Computed values

We ran r2SCAN+rVV10 on HfZr3Co4Ni4Zn4 (space group #215) and found that its ΔE_f is -0.27 eV per atom.

We ran vdW-DF-cx on TiV2Ru (space group #216) (remark: doubtful: it includes the strain energy of another functional's geometry) and found that its ΔE_f is -0.28 eV per atom.

When HfZrNb4Mo2B8 (space group P2/m) is calculated with SevenNet-l3i5 (machine-learned potential), the ΔE_f is -0.50 eV per atom.

When Ba2TaS2Se2 (space group #139) is calculated with HSE06 hybrid DFT (remark: doubtful: it includes the strain energy of another functional's geometry), the ΔE_f is -1.77 eV per atom.

When W4S6TeSe (space group Pm) is calculated with MACE-MPA-0+D3(BJ) (machine-learned potential), the ΔE_f is -0.77 eV per atom.

When CoCu4Al5 (space group C2/m) is calculated with DFT (PBEsol), the ΔE_f is -0.28 eV per atom.

We ran N12 on Co3Pd2Ni3 (space group R3m) (remark: doubtful: it includes the strain energy of another functional's geometry) and found that its ΔE_f is 0.09 eV per atom.

When Sr3Si2As4 (space group #15) is calculated with DFT-LDA (remark: doubtful: it includes the strain energy of another functional's geometry), the ΔE_f is -0.93 eV per atom.

We ran PET-OMAD-S+D3(BJ) (machine-learned potential) on Ba8Pd4TeS3 (space group #12) and found that its ΔE_f is -1.14 eV per atom.

We ran r2SCAN meta-GGA on NbNiAl2 (space group #119) and found that its ΔE_f is -0.28 eV per atom.

When Zr2PtNi (space group #31) is calculated with LAK (remark: doubtful: it includes the strain energy of another functional's geometry), the ΔE_f is -0.78 eV per atom.

When Sc2LiGa2 (space group P4/mbm) is calculated with HSE06 hybrid DFT, the ΔE_f is -0.49 eV per atom.